DFT results

Formula, System, Theory, Result
vapor-phase conversion of SiHBr₃ and AlH₃ into SiH₂Br₂ and AlH₂Br by exchange of ligands, -, ωB97X-D3(BJ), "reacting Si-Br bond length in reactant 1 2.19 Å; Mayer bond order of the reacting Si-Br bond in the first reactant 1.22; Hirshfeld charge of Si in the first reactant 0.28 e; bond distance d(Al–H) (reactant 2, reacting bond) 1.59 Å; BO_Mayer(Al–H) of the reacting bond in reactant 2 0.95; Hirshfeld atomic charge q(Al) in the second reactant 0.49 e"
the gas-phase protolysis SiCl(CH3)3 + HBr → SiBr(CH3)3 + HCl, -, ωB97X-D3(BJ), length of the new silicon–bromine bond in the first reaction product 2.24 Å; first-product Mayer bond order for the newly created Si–Br bond 1.06; charge on Si in the first product from Hirshfeld population analysis 0.37 e; d(H–Cl) of the new bond in the second product 1.28 Å; Mayer bond order between the newly bonded H and Cl atoms in the second product 0.99
activated complex in the gas-phase protolytic reaction between SiBr₂Cl₂ and HCl that yields SiBrCl₃ and HBr, singlet path, ωB97X-D3(BJ), bond-breaking Si···Br distance 2.50 Å; Mayer bond order (MBO) of the Si–Br bond being broken 0.74; bond-breaking H···Cl distance 1.41 Å; Mayer bond order (MBO) of the H–Cl bond being broken 0.65; r(Si–Cl) for the bond being formed 2.33 Å; Si–Cl Mayer bond order (forming bond) 0.69